## ordered Sr2ZnSb1.5P0.5 in Cm
HSE06 results
energy of mixing from Sr2ZnSb2 and Sr2ZnP2 in the Ibam structure: 19.95 meV/atom